Calculated properties

crystal	space group	case	method	remark	result
wurtzite InN	P63mc	+3.38% shear strain between [1-100] and [11-20]	DFT (PBEsol)	-	energy relative to the unstrained cell 2.938 meV/atom; shear stress 1.810 GPa
η-AuSn4	Ccce	+3.6% uniaxial strain along [100], other dimensions held	DFT (PBEsol)	doubtful	energy relative to the unstrained cell 8.786 meV/atom
Ba1 Pt4 Sr3 Te4	C2/m	+0.5% uniaxial strain parallel to [010]	hybrid DFT (HSE06)	-	energy relative to the unstrained cell 0.319 meV/atom; uniaxial stress, positive in tension 0.722 GPa
Pb3 Se2 Sn1 Te2	P4/mmm	-1.5% uniaxial strain parallel to [110]	BLYP	-	energy relative to the unstrained cell 2.397 meV/atom; uniaxial stress, positive in tension -1.486 GPa
PtCu	C2	-1.2% biaxial strain in the (100) plane	PET-OMat-S (machine-learned potential)	-	energy relative to the unstrained cell 4.183 meV/atom; mean in-plane stress, positive in tension -4.142 GPa
Bi1 I6 K1 Mg1	P312	(0001) biaxial strain, ε = +1.5%	PET-OMAD-S (machine-learned potential)	-	energy relative to the unstrained cell 1.476 meV/atom; mean in-plane stress, positive in tension 0.397 GPa
Al3 As6 In4 N1	R3m	(0001) biaxial strain, ε = +4.5%	GAM	-	energy relative to the unstrained cell 33.82 meV/atom; mean in-plane stress, positive in tension 4.349 GPa
Al1 N4 Sc1 Y2	C2/m	+2% uniaxial strain parallel to [010]	PET-MAD-S 1.6 (machine-learned potential)	-	energy relative to the unstrained cell 3.944 meV/atom; uniaxial stress, positive in tension 4.982 GPa
Hf2 Nb1 O8 Ti1	Cm	+1.2% uniaxial strain parallel to [001]	DFT (r2SCAN)	-	energy relative to the unstrained cell 1.377 meV/atom; uniaxial stress, positive in tension 2.978 GPa
Mg1 Mn1 Nb6	Pm-3	-2.4% uniaxial strain parallel to [111]	DFT (r2SCAN)	-	energy relative to the unstrained cell 2.041 meV/atom; uniaxial stress, positive in tension -1.519 GPa
Cd1 Sn5 Te6	C2/m	+1% uniaxial strain parallel to [010]	SG4	-	energy relative to the unstrained cell 0.405 meV/atom; uniaxial stress, positive in tension 0.419 GPa
MgTiF6	P-31c	-3% uniaxial strain along [0001]	PET-MAD-S 1.6 (machine-learned potential)	-	energy relative to the unstrained cell 3.416 meV/atom; uniaxial stress, positive in tension -2.965 GPa
PtSCl2	P-1	-1.2% biaxial strain in the (100) plane	rev-vdW-DF2	-	energy relative to the unstrained cell 0.767 meV/atom; mean in-plane stress, positive in tension -0.361 GPa
Br5 Cl1 Cr1 Cs2	I4mm	(001) biaxial strain, ε = -2.4%	PET-OMat-S (machine-learned potential)	-	energy relative to the unstrained cell 1.454 meV/atom; mean in-plane stress, positive in tension -0.290 GPa
In4 Sb1 Se3	I4/mmm	(001) biaxial strain, ε = +1%	PET-OMAD-S (machine-learned potential)	-	energy relative to the unstrained cell 1.725 meV/atom; mean in-plane stress, positive in tension 1.073 GPa
Mo1 Se2	C2/m	under biaxial strain of +2.25% in the (100) plane, other dimensions fixed	rVV10	-	energy relative to the unstrained cell 12.94 meV/atom; mean in-plane stress, positive in tension 4.089 GPa
As1 Cd1 Sb1 Sn1	Cc	+1% uniaxial strain parallel to [001]	DFT (r2SCAN)	-	energy relative to the unstrained cell 0.558 meV/atom; uniaxial stress, positive in tension 0.619 GPa
Sc2SeTe2	R-3m	+1.6% biaxial strain in the (0001) plane	r2SCAN+rVV10	-	energy relative to the unstrained cell 4.350 meV/atom; mean in-plane stress, positive in tension 1.548 GPa
Ag1 Cu1 O4 Pd1	Imma	(001) biaxial strain, ε = -1%	MACE-MPA-0 (machine-learned potential)	-	energy relative to the unstrained cell 0.768 meV/atom; mean in-plane stress, positive in tension -1.001 GPa
BaAg2Ge2	I4/mmm	+2.4% uniaxial strain along [100], other dimensions held	SevenNet-l3i5 (machine-learned potential)	-	energy relative to the unstrained cell 3.269 meV/atom; uniaxial stress, positive in tension 1.784 GPa
N2 Nb1 Ta3 Zr2	P4mm	(001) biaxial strain, ε = +1.6%	PET-OMat-S (machine-learned potential)	-	energy relative to the unstrained cell 6.377 meV/atom; mean in-plane stress, positive in tension 3.972 GPa
Zr2Ta2NbCo	C2/m	+2% uniaxial strain along [001], other dimensions held	PET-OMAD-S (machine-learned potential)	-	energy relative to the unstrained cell 4.258 meV/atom; uniaxial stress, positive in tension 3.701 GPa
Bi2 Se2 Te1	R3m	under biaxial strain of +3% in the (0001) plane, other dimensions fixed	CHGNet 0.3.0+D3(BJ) (machine-learned potential)	doubtful: it relaxed to a cell whose proportions differ from the given one's by over 8%	energy relative to the unstrained cell 11.86 meV/atom; mean in-plane stress, positive in tension 1.788 GPa
As7 In8 Sb1	P-4m2	(001) biaxial strain, ε = +1.2%	GAM	-	energy relative to the unstrained cell 1.485 meV/atom; mean in-plane stress, positive in tension 0.675 GPa